According to PBEsol, CsRbCa2Sb2 in P4mm has a B_0 of 19 GPa. According to N12, BeHg3Te4 in P-4m2, #115 has a polycrystalline shear modulus in the Voigt-Reuss-Hill approximation of 17.19 GPa, a Young's modulus (Voigt–Reuss–Hill average) of 45.31 GPa, an elastic stiffness coefficient c11 of 66.07 GPa, an elastic stiffness coefficient c12 of 22.24 GPa, an elastic stiffness coefficient c13 of 34.39 GPa and an elastic stiffness coefficient c33 of 58.66 GPa. According to r2SCANh, SrAl2S4 in I422, #97 (lattice fixed to that of BaAl2S4) has a computed smallest valence-to-conduction band gap at the same k-point of 4.979 eV. At the r2SCAN level, AgAlO2 in P63/mmc (+2.25% shear strain between [11-20] and [0001]) shows a computed energy gap of 1.9 eV. Measurements on unstrained AgAlO2 (β, cristobalite type) find a band gap of 2.95 eV. According to PBEsol, SrAuNiZn in R3m (remark: doubtful) has a resistivity ρ at 300 K of 38 micro-ohm cm. According to PET-OMAD-S (machine-learned potential), Au2SiSe3 in Cmc2_1, #36 has a polycrystalline shear modulus in the Voigt-Reuss-Hill approximation of 9.54 GPa, a Young's modulus (Voigt–Reuss–Hill average) of 24.25 GPa, a Poisson's ratio (Voigt–Reuss–Hill average) of 0.271, a longitudinal sound speed in the polycrystalline material of 2.030 km s⁻¹, a polycrystalline shear wave velocity of 1.138 km s⁻¹ and a θ_D from the mean sound velocity of 129.4 K. According to GFN1-xTB (tight binding), W2TiS5Te in Cm, #8 has a lowest zone-centre optic mode frequency (negative when imaginary) of 73.18 cm^-1. At the HSE06 level, CsSnH in Ama2 (+1.5% shear strain between [010] and [100]) shows a lowest zone-centre optic mode frequency (negative when imaginary) of 31.56 cm^-1. At the LDA (VWN) level, Hf4InB2P in P-6m2 (on the lattice of Nb4InB2P) shows an electronic DOS in a window of about ±0.2 eV centered on the Fermi energy of 0.454 states/eV per atom. At the PBEsol level, InCdF3 in Pm-3m, #221 shows a B_0 of 68 GPa. According to EV93, Be2RuH6 in Fm-3m, #225 has a computed smallest valence-to-conduction band gap at the same k-point of 3.198 eV. At the LDA level, MgCdZn2O4 in I-4m2, #119 shows a θ_D from the mean sound velocity of 538.4 K.